| formula | space group | method | ΔE_mix vs. P1 Rb2Al2Se3S and P1 Rb2Ga2Se3S [meV per atom] |
|---|---|---|---|
| Rb2AlGaSe3S | P1 | HSE06 | 1.395 |